{"formula": "MgLu2GeO6", "sg": "R3", "case": "+2.4% biaxial strain in the (0001) plane, other dimensions held", "xc": "r2SCAN", "ε(0)": 15}
{"formula": "BVO4", "sg": "I41/amd, #141", "xc": "PBEsol", "remark": "without LO-TO splitting", "highest optical phonon frequency at Γ [cm^-1]": 1017}
{"formula": "RbInSbH", "sg": "P3m1, #156", "xc": "PBEsol", "stiffness matrix element C13 [GPa]": 11.79, "stiffness matrix element C33 [GPa]": 22.23, "stiffness matrix element C44 [GPa]": 13.69, "Voigt-Reuss-Hill Poisson ratio ν_VRH": 0.241, "longitudinal sound velocity vl (polycrystalline) [km s⁻¹]": 2.984, "transverse elastic wave velocity in the polycrystal [km s⁻¹]": 1.743}
{"formula": "CsGaTe2", "sg": "P-1", "xc": "r2SCAN", "ε(0)": 8}